According to DFT-PBE, a neutral vacant Al site in InAlO3 (P63/mmc) (30-atom supercell) has a M_tot per cell of 3 μ_B and a largest local magnetic moment (spin contribution) of 0.341 μ_B.

At the DFT-PBE level, a Sb-for-Se substitution (next to 3 Cd and 1 Mg) in MgCdSe2 (P3m1) (1-in-18 replacement) shows a M_tot per cell of 1 μ_B and a largest local magnetic moment (spin contribution) of 0.210 μ_B.

At the DFT-PBE level, a Pb-for-Sc substitution (site 2 of 2) in Sc2GaAlN4 (I-4) (doped with 10% lead) shows a M_tot per cell of 0.926 μ_B and a largest local magnetic moment (spin contribution) of 0.163 μ_B.

At the AM05 level, a neutral Al-on-P antisite in wurtzite AlP (P63mc) (36-atom cell) (remark: doubtful) shows a M_tot per cell of 0.498 μ_B and a largest local magnetic moment (spin contribution) of 0.160 μ_B.

According to DFT (LDA), a C-for-N substitution (site 4 of 6) in Sc3Ga2AlN6 (Cm) (1-in-18 replacement) has a M_tot per cell of 0.933 μ_B and a largest local magnetic moment (spin contribution) of 0.352 μ_B.

At the DFT (LDA) level, an As-for-S substitution (next to 1 Cd and 3 Hg) in CdHgS2 (P3m1) (1-in-18 replacement) (remark: doubtful) shows a M_tot per cell of 0.499 μ_B and a largest local magnetic moment (spin contribution) of 0.072 μ_B.

At the DFT-r2SCAN level, a neutral vacant Se site (site 1 of 4) in Hf3TiS4Se4 (P3m1) (48-atom supercell) (remark: doubtful: the moment doesn't fit the electron count, so bands are partly filled on this k-mesh) shows a M_tot per cell of 1.352 μ_B and a largest local magnetic moment (spin contribution) of 0.122 μ_B.

According to BLYP, the neutral B self-interstitial in Al5BN6 (R3) (48-atom supercell) has a M_tot per cell of 1 μ_B and a largest local magnetic moment (spin contribution) of 0.482 μ_B.

At the DFT-PBEsol level, a Bi-for-Cd substitution in Mg2Cd2SeTe3 (C2) (1-in-8 replacement) (remark: doubtful) shows a M_tot per cell of 0.224 μ_B and a largest local magnetic moment (spin contribution) of 0.054 μ_B.

At the DFT-PBEsol level, a neutral vacant Hf site (site 2 of 2) in Hf3ZrO8 (I-42m) (24-atom supercell) (remark: doubtful: the moment doesn't fit the electron count, so bands are partly filled on this k-mesh) shows a M_tot per cell of 1.633 μ_B and a largest local magnetic moment (spin contribution) of 0.302 μ_B.

At the rev-vdW-DF2 level, neutral antisite In on the P sublattice in Al3InP4 (P-43m) (32-atom supercell) (remark: doubtful: the moment doesn't fit the electron count, so bands are partly filled on this k-mesh) shows a M_tot per cell of 0.845 μ_B and a largest local magnetic moment (spin contribution) of 0.134 μ_B.

At the DFT-r2SCAN level, Zn substituting for Ni in NiCO3 (R-3c) (1 in 8) shows a M_tot per cell of 2 μ_B and a largest local magnetic moment (spin contribution) of 1.687 μ_B.

According to DFT-PBEsol, a neutral vacant Al site in ZnGaAlO4 (Imma) (28-atom supercell) has a M_tot per cell of 3.002 μ_B and a largest local magnetic moment (spin contribution) of 0.376 μ_B.

According to LAK, a N-for-O substitution in alpha-lithium iodate (doped with 16.7% nitrogen) has a M_tot per cell of 1 μ_B and a largest local magnetic moment (spin contribution) of 0.608 μ_B.

According to revTPSS, a Ge-for-P substitution (site 1 of 2) in magnesium phosphide (Mg3P2) (Ia-3) (1-in-16 replacement) has a M_tot per cell of 1 μ_B and a largest local magnetic moment (spin contribution) of 0.245 μ_B.

According to DFT-PBE, a neutral vacant O site (4-fold site) in β-manganese pyrovanadate (C2/m) (33-atom supercell) has a M_tot per cell of 32 μ_B and a largest local magnetic moment (spin contribution) of 3.808 μ_B.